Computed values

When an O dangling bond (backed by one Si) with added H near the interface of SiO2 on 3C-SiC(001) (3.6 Å into the amorphous SiO2 from interface 1) is calculated with r2SCAN (remark: one site in one model; shallow levels aren't counted; a lower structure may be missing), the stable charge across the gap of 3C-SiC is 0.00 e.